Task: estimate the r²SCAN+D4 result for the (011) surface of Nb2S [Cmcm].
Answer: work function 4.04 eV

Q: What does r2SCAN give for La3SnC (001) [Pnma, no. 62]?
A: The work function is 2.97 eV.

Task: estimate the r2SCAN result for γ''-NbNi3 (112) [I4/mmm, no. 139] (spin-restricted).
Answer: work function 4.80 eV

Q: What does r2SCAN give for V2Re (12-32) [P-3m1, no. 164]?
A: The work function is 4.13 eV.

Q: What does r2SCAN give for the (10-11) surface of β-V2N [P-31m]?
A: The work function is 3.38 eV.

Q: What does r2SCAN give for NiBe3 (100) [I4/mmm, no. 139] (spin-restricted)?
A: The work function is 4.66 eV.

Task: estimate the r2SCAN result for the (011) surface of Lu2SnO [Cmcm].
Answer: work function 3.61 eV

Q: What does r2SCAN give for the (321) surface of BaNi2P4 [I4/mmm] (no spin)?
A: The work function is 3.63 eV.

Task: estimate the r2SCAN result for Cr3Si-type Ti3Pt (210).
Answer: work function 3.94 eV

Task: estimate the r2SCAN result for Co2Pd (103) [I4/mmm, no. 139].
Answer: work function 4.79 eV

Q: What does r2SCAN give for Ta3AlN (023) [Cmcm, no. 63]?
A: The work function is 4.12 eV.

Q: What does r²SCAN+rVV10 give for the (311) surface of VTc2Sb [Fm-3m]?
A: The work function is 4.24 eV.

Q: What does r²SCAN+D4 give for NiTeSe (110) [Pmn21, no. 31]?
A: The work function is 4.70 eV.

Task: estimate the r2SCAN result for Ru2Pt (0001) [R-3m, no. 166].
Answer: work function 5.31 eV

Q: What does PBEsol give for MoRe2B (021) [Cmcm, no. 63]?
A: The work function is 4.75 eV.

Q: What does r2SCAN give for WPd8 (100) [I4/mmm, no. 139]?
A: The work function is 4.76 eV.